amorphous InGaZnO4 cooled from the melt at 3 K/ps, In atom (bonded to 4 O; 3.44 Å from the defect) at an O vacancy holding two H (charge +2; as one H on metal and a hydroxyl; the missing O was bonded to 3 Ga; nearest metals Ga at 1.6 Å, Ga at 2.1 Å, Ga at 2.7 Å, Ga at 2.9 Å and In at 3.4 Å) by DFT-r2SCAN (remark: not checked against measurements; a learned potential made the glass; includes a lasting rearrangement of the glass; without the cell's charged background, about 0.2 eV higher per unit of positive charge; with the core hole its sign may differ) -> initial-state In 1s binding energy relative to the average for indium in the defect-free film 0.36 eV, In 1s binding energy shift in the initial-state approximation, relative to the same atom without the defect -0.30 eV
amorphous InGaZnO_x (In/Ga/Zn molar ratio 3/1/2), In atom (bonded to 6 O; 3.38 Å from the defect) at interstitial H (charge +1; as a hydroxyl; nearest metals In at 2.6 Å, In at 2.7 Å, In at 2.8 Å, Ga at 2.8 Å and In at 2.9 Å) by DFT-r2SCAN (remark: not checked against measurements; a learned potential made the glass; without the cell's charged background, about 0.2 eV higher per unit of positive charge; with the core hole its sign may differ) -> initial-state In 1s binding energy relative to the average for indium in the defect-free film 0.15 eV, In 1s binding energy shift in the initial-state approximation, relative to the same atom without the defect 0.18 eV
amorphous In-Ga-Zn oxide (In:Ga:Zn = 10:1:1), In atom (with a share of the trapped electrons; neighbours O at 2.21, 2.22, 2.22 and 2.29 Å; nearest metal Zn at 3.04 Å; 1.96 Å from the defect) at an O vacancy (charge 0; the missing O was bonded to 3 In; nearest metals In at 2.0 Å, In at 2.1 Å, In at 2.3 Å, In at 2.9 Å and Zn at 3.2 Å) by DFT-r2SCAN (remark: not checked against measurements; a learned potential made the glass; it may ionize in a larger cell; with the core hole its sign may differ) -> initial-state In 1s binding energy relative to the average for indium in the defect-free film 0.70 eV, In 1s binding energy shift in the initial-state approximation, relative to the same atom without the defect 0.32 eV
a-InGaO (In:Ga = 1:1), In atom (bonded to 6 O; 3.15 Å from the defect) at interstitial H (charge -1; as a hydroxyl; nearest metals Ga at 2.4 Å, In at 2.6 Å, Ga at 2.9 Å, Ga at 3.0 Å and Ga at 3.1 Å) by DFT-r2SCAN (remark: not checked against measurements; a learned potential made the glass; metals trap two of the electrons, and in HSE06 such forms are almost never as stable as charge +1; includes a lasting rearrangement of the glass; without the cell's charged background, about 0.2 eV higher per unit of positive charge; with the core hole its sign may differ) -> initial-state In 1s binding energy relative to the average for indium in the defect-free film 0.08 eV, In 1s binding energy shift in the initial-state approximation, relative to the same atom without the defect 0.05 eV